Cd0.257Zn0.743Se (space group No. 216), disordered solid solution by r2SCAN+rVV10 -> mixing energy 9.9 meV per atom, alloy interaction parameter 0.104 eV per shared site, mass density 5.45 g/cm3, relative volume deviation from Vegard's law -0.2 %
Cu2Ti0.5La0.5In (space group No. 225), disordered solid solution by r2SCAN -> mixing energy 31.3 meV per atom, alloy interaction parameter 0.501 eV per shared site, mass density 7.91 g/cm3, relative volume deviation from Vegard's law 1.4 %
Bi1.917Cr0.083S3 (space group No. 1), disordered solid solution by r2SCAN+rVV10 (remark: The cell didn't keep the structure that is given, since its atoms moved up to 1.2 Å from their sites, so its values are those of a distorted form) -> mixing energy 17.3 meV per atom, alloy interaction parameter 1.083 eV per shared site, total spin moment per atom 0.05 μ_B/atom, mass density 6.34 g/cm3, relative volume deviation from Vegard's law 5.7 %
Y0.5Gd0.5TiO3 (space group No. 62), disordered solid solution by r2SCAN+U -> mixing energy 0.6 meV per atom, alloy interaction parameter 0.012 eV per shared site, total spin moment per atom 0.50 μ_B/atom, mass density 6.19 g/cm3, relative volume deviation from Vegard's law 0.0 %
AgIn0.233Al0.767O2 (space group No. 166), disordered solid solution by r2SCAN -> mixing energy 34.4 meV per atom, alloy interaction parameter 0.770 eV per shared site, mass density 6.59 g/cm3, relative volume deviation from Vegard's law -0.1 %
In0.625Ga0.375Se (space group No. 194), disordered solid solution by r2SCAN+rVV10 -> mixing energy 12.2 meV per atom, alloy interaction parameter 0.104 eV per shared site, mass density 5.30 g/cm3, relative volume deviation from Vegard's law 0.2 %
Ni0.5Fe1.5GeO4 (space group No. 227), disordered solid solution by r2SCAN+U -> mixing energy 3.5 meV per atom, alloy interaction parameter 0.065 eV per shared site, total spin moment per atom 0.00 μ_B/atom, mass density 5.63 g/cm3, relative volume deviation from Vegard's law 0.0 %
Ni1.5Co1.5B (space group Pnma), random alloy by r2SCAN -> mixing energy 21.6 meV per atom, alloy interaction parameter 0.115 eV per shared site, total spin moment per atom 0.62 μ_B/atom, mass density 8.40 g/cm3, relative volume deviation from Vegard's law 0.7 %
WS1.744O0.256 (space group R3m), random alloy by r2SCAN+rVV10 -> mixing energy 27.0 meV per atom, alloy interaction parameter 0.362 eV per shared site, mass density 7.67 g/cm3, relative volume deviation from Vegard's law 2.7 %
Y0.738La0.262OF (space group No. 129), disordered solid solution by r2SCAN -> mixing energy 17.0 meV per atom, alloy interaction parameter 0.264 eV per shared site, mass density 5.36 g/cm3, relative volume deviation from Vegard's law 0.7 %
W0.95Zr0.05S2 (space group No. 160), disordered solid solution by r2SCAN+rVV10 -> mixing energy 14.4 meV per atom, alloy interaction parameter 0.908 eV per shared site, total spin moment per atom 0.00 μ_B/atom, mass density 7.41 g/cm3, relative volume deviation from Vegard's law -0.8 %
ScV0.75P0.25O4 (space group I41/amd), random alloy by r2SCAN -> mixing energy 3.0 meV per atom, alloy interaction parameter 0.095 eV per shared site, mass density 3.76 g/cm3, relative volume deviation from Vegard's law 0.0 %
CaSn0.75Rh0.25O3 (space group Pnma), random alloy by r2SCAN -> mixing energy 18.8 meV per atom, alloy interaction parameter 0.501 eV per shared site, total spin moment per atom 0.05 μ_B/atom, mass density 5.56 g/cm3, relative volume deviation from Vegard's law 0.2 %
V5S3Se (space group I4/m), random alloy by r2SCAN -> mixing energy 5.7 meV per atom, alloy interaction parameter 0.068 eV per shared site, total spin moment per atom 0.00 μ_B/atom, mass density 4.86 g/cm3, relative volume deviation from Vegard's law 4.1 %
LuNi0.75Mn0.25O3 (space group No. 62), disordered solid solution by r2SCAN+U -> mixing energy -35.1 meV per atom, alloy interaction parameter -0.937 eV per shared site, total spin moment per atom 0.35 μ_B/atom, mass density 8.95 g/cm3, relative volume deviation from Vegard's law -0.4 %
Co0.254Al0.746 (space group No. 225), disordered solid solution by r2SCAN (remark: The cell didn't keep the structure that is given, since its atoms moved up to 2.0 Å from their sites and it was strained by 9%, so its values are those of a distorted form) -> mixing energy -179.8 meV per atom, alloy interaction parameter -0.949 eV per shared site, total spin moment per atom 0.07 μ_B/atom, mass density 4.06 g/cm3, relative volume deviation from Vegard's law 0.6 %
CrNbB3 (space group No. 63), disordered solid solution by r2SCAN -> mixing energy 62.7 meV per atom, alloy interaction parameter 0.627 eV per shared site, mass density 6.39 g/cm3, relative volume deviation from Vegard's law 2.6 %
Cu2CdSi0.375Ge0.625S4 (space group No. 31), disordered solid solution by r2SCAN -> mixing energy 0.8 meV per atom, alloy interaction parameter 0.026 eV per shared site, mass density 4.50 g/cm3, relative volume deviation from Vegard's law 0.0 %
In0.875V0.125N (space group No. 186), disordered solid solution by r2SCAN -> mixing energy 62.6 meV per atom, alloy interaction parameter 1.145 eV per shared site, mass density 6.64 g/cm3, relative volume deviation from Vegard's law 1.7 %
Sc5Ge2.25Sn0.75 (space group P63/mcm), random alloy by r2SCAN -> mixing energy 14.3 meV per atom, alloy interaction parameter 0.204 eV per shared site, mass density 4.73 g/cm3, relative volume deviation from Vegard's law 0.2 %
FeRhO3 (space group No. 167), disordered solid solution by r2SCAN+U -> mixing energy 20.4 meV per atom, alloy interaction parameter 0.204 eV per shared site, total spin moment per atom 0.00 μ_B/atom, mass density 6.60 g/cm3, relative volume deviation from Vegard's law 0.4 %
Cd0.861Pb0.139Se (space group No. 186), disordered solid solution by r2SCAN+rVV10 -> mixing energy 31.4 meV per atom, alloy interaction parameter 0.525 eV per shared site, mass density 5.77 g/cm3, relative volume deviation from Vegard's law 0.1 %
Zr0.625Nb0.375O2 (space group P21/c), random alloy by r2SCAN -> mixing energy 21.9 meV per atom, alloy interaction parameter 0.281 eV per shared site, mass density 5.95 g/cm3, relative volume deviation from Vegard's law 0.6 %
Hf0.259Zr0.741Se2 (space group No. 164), disordered solid solution by r2SCAN+rVV10 -> mixing energy 0.3 meV per atom, alloy interaction parameter 0.005 eV per shared site, mass density 5.90 g/cm3, relative volume deviation from Vegard's law 0.0 %